DFT results

Within LAK with a full core hole on r2SCAN geometries, an O atom (neighbours In at 2.08 Å (which has 6 O), In at 2.09 Å (5 O), In at 2.12 Å (6 O), In at 2.53 Å (7 O)) in indium zinc oxide (amorphous, 5 In per 1 Zn) (melt-quench model no. 6, without defects, 1 eV smearing, energy calibration from the experimental ZnO peak position) (remark: such values missed their lab check; a learned potential made the glass) is found to have an oxygen K-edge photoabsorption onset (defined by σ reaching 0.25 Mb) of 531.37 eV, an O K-edge XAS centroid (528–548 eV) of 538.46 eV, an O K-edge XANES peak energy (peak 1 of 2) of 533.6 eV and a hν at the 2nd of 2 O K-edge absorption maxima of 538.1 eV. Within LAK with a full core hole on r2SCAN geometries, an O atom (neighbours Ga at 1.88 Å (which has 5 O), Zn at 1.98 Å (4 O), In at 2.12 Å (6 O), Ga at 2.22 Å (5 O)) in non-crystalline In–Ga–Zn oxide with [In]:[Ga]:[Zn] = 3:2:1 (melt-quench model no. 4, without defects, 1 eV smearing, energy calibration from the experimental ZnO peak position) (remark: such values missed their lab check; a learned potential made the glass) is found to have an oxygen K-edge photoabsorption onset (defined by σ reaching 0.25 Mb) of 532.44 eV, an O K-edge XAS centroid (528–548 eV) of 538.99 eV, an O K-edge XANES peak energy (peak 1 of 3) of 534.4 eV, a hν at the 2nd of 3 O K-edge absorption maxima of 538.9 eV and an O K-edge XANES peak position (peak 3 of 3) of 543.8 eV.